DFT results

At the transition-state theory on optB88-vdW//r2SCAN+rVV10 level, the reaction [C4H9S]* + CCTBA → [C4H9S]Co2(CO)5(C6H10)* + CO (CCTBA = dicobalt hexacarbonyl tert-butylacetylene) at a full inhibitor layer of butanethiol (bound by BuSH → C4H9S* + ½ H2; 5.6 per nm²), less one molecule per cell, on bare TiN(100) (1.78 nm² cell, gas at 10 Pa) (remark: not checked against measurements; a structure isn't fully relaxed; from a constrained structure, not a true saddle; its electronic state is in doubt; the reference layer relaxed to a lower form; with estimated vibrations) shows a Arrhenius activation energy of the reaction from the adsorbed state (250 °C) of 4.50 eV and a log10 of the rate constant of the reaction from the adsorbed state in s⁻¹ (250 °C) of -30.4.
According to transition-state theory on optB88-vdW//r2SCAN+rVV10, the reaction Hf(NMe2)4 → C8H23HfN4* + H* (by C-H scission; Hf(NMe2)4 = tetrakis(dimethylamido)hafnium) at a full inhibitor layer of (tert-butyl)(dimethylamino)dimethylsilane (bound by SiMe2(tBu)(NMe2) → SiC8H20N* + ½ H2; 2.0 per nm²) on clean tungsten (110) surface (1.48 nm² surface unit cell, gas-phase pressure of 10 Pa) (remark: not checked against measurements; a product has no bond to the surface, and might desorb; the inhibitors move aside, over an unknown barrier; with estimated vibrations) has a log10 of the reverse rate constant in s⁻¹ (250 °C) of 8.0.
At the transition-state theory on optB88-vdW//r2SCAN+rVV10 level, the reaction Ru(tmm)(CO)3 → Ru(tmm)(CO)2* + CO (Ru(tmm)(CO)3 = tricarbonyl(trimethylenemethane)ruthenium) at a full inhibitor layer of phenol (bound by phenol + OH* → C6H5O* + H2O; 4.1 per nm²), less one molecule per cell, on amorphous SiO2 with 4.1 OH per nm² (1.45 nm² cell, gas at 10 Pa) (remark: not checked against measurements; a product has no bond to the surface, and might desorb; from a constrained structure, not a true saddle; one patch of a glass that a learned potential made; the constraint may raise the top; the slab has a lower form; with estimated vibrations) shows a log10 of the net rate per site in s⁻¹, ignoring competing reactions (150 °C) of -25.6, a log10 of the net rate per site in s⁻¹, ignoring competing reactions (250 °C) of -21.0 and a log10 of the net rate per site in s⁻¹, ignoring competing reactions (350 °C) of -17.9.
According to transition-state theory on r2SCAN+rVV10, the reaction O-H* + Hf(NMe2)4 → O-Hf(NMe2)3* + HNMe2 (Hf(NMe2)4 = tetrakis(dimethylamido)hafnium) at a full inhibitor layer of p-toluidine (bound by toluidine + OH* → C7H8N* + H2O; 4.2 per nm²), less one molecule per cell, on amorphous HfO2 surface with an OH density of 6.7 nm⁻² (1.19 nm² surface unit cell, gas-phase pressure of 10 Pa) (remark: not checked against measurements; from a constrained structure, not a true saddle; one patch of a glass that a learned potential made; with estimated vibrations) has a log10 of the prefactor of the reaction from the adsorbed state in s⁻¹ (250 °C) of 9.9 and a log10 of the rate constant of the reaction from the adsorbed state in s⁻¹ (250 °C) of -17.5.